According to r2SCAN+SOC, intermetallic Cu5In in P-6m2 has a formation energy of 0.2 eV per atom.
At the HSE12s level, Mg2Y2CuAu3 in I4mm shows a density of states within about 0.2 eV of the Fermi level of 0.497 states/eV per atom.